Computed values

- BaPdH2Cl8 [P-1]: r²SCAN+rVV10 distance to the next valence band 0.23 eV
- MnGeTe4 [P2/m]: r²SCAN+rVV10 elastic constant (C44) 20.7 GPa, elastic constant (C55) 14.2 GPa, elastic constant (C66) 9.5 GPa, elastic constant (C15) -6.1 GPa, elastic constant (C25) -2.7 GPa, elastic constant (C35) -12.6 GPa
- PS2 [C2]: r²SCAN + spin-orbit coupling r2SCAN gap with the coupling 2.05 eV
- SrAuBi [P63mc]: r²SCAN+rVV10 shear modulus 25.7 GPa, Young's modulus 65.1 GPa, Poisson ratio 0.27, density 9.37 g/cm³, hydrostatic bulk modulus 39.6 GPa, universal anisotropy index 0.70
- C10H8Br2CdI2N2 [P21/c]: r²SCAN+rVV10 shear modulus 4.3 GPa, Young's modulus 11.4 GPa, Poisson ratio 0.34, density 3.01 g/cm³, hydrostatic bulk modulus 9.7 GPa, universal anisotropy index 8.5
- Ba2S3 [Cm]: r²SCAN+rVV10 energy above hull 86 meV/atom, cohesive energy 4.65 eV/atom, density 3.99 g/cm³; vs experiment: Ba2S3 (I41md): density 4.13 g/cm³ (single crystal, X-ray density, X-ray diffraction)
- CoNi3Ga4 [I4/mmm]: r²SCAN states at the Fermi level per eV per atom of its element (Co 3d) 0.39, states at the Fermi level per eV per atom of its element (Ni 3d) 0.37, states at the Fermi level per eV per atom of its element (Ga 4s) 0.030, states at the Fermi level per eV per atom of its element (Ga 4p) 0.17
- CaCe2PuN4 [Imma]: r²SCAN nearest neighbours (Ce–N) 2.43 Å, nearest neighbours (Pu–N) 2.49 Å, nearest neighbours (Ca–N) 2.57 Å
- LaIr2GaSn [P4/nmm]: r²SCAN field gradient Vzz (La) 0.88 ×10²¹ V/m², field gradient's asymmetry (La) 0.00, quadrupole coupling size (La) 4.38 MHz, highest NQR line (La) 0.938 MHz, field gradient Vzz (Ga) -0.55 ×10²¹ V/m², field gradient's asymmetry (Ga) 0.00
- NiMn2Te4 [Fd-3m]: r²SCAN bulk modulus 52 GPa
- C7H7ClN2 [P-1]: HSE06 calculated band gap 4.47 eV
- Sm3Au3Bi4 [I-43d]: r²SCAN+rVV10 elastic constant (C11) 130 GPa, elastic constant (C12) 55.7 GPa, elastic constant (C44) 42.9 GPa